- hexagonal Au3 Gd1 O6 (P63mc): HSE06, on the structure from r2SCAN, of the electrons alone, at long wavelengths birefringence Δn calculated with HSE06 0.583, n (HSE06) 2.308
- monoclinic O2 Zr5 (C2/c): r²SCAN calculated density 6.77 g/cm³, energy relative to competing phases 6 meV/atom, crystal binding energy relative to isolated atoms 6.58 eV atom⁻¹, density of states at the Fermi energy 0.34 per eV per atom
- orthorhombic lithium disilicate (Aem2): r²SCAN net magnetization 0.0 Bohr magnetons per atom
- orthorhombic B10 C2 Li1 Mg5 (Amm2): r²SCAN calculated density 2.67 g/cm³, energy relative to competing phases 49 meV/atom, crystal binding energy relative to isolated atoms 5.02 eV atom⁻¹, density of states at the Fermi energy 0.16 per eV per atom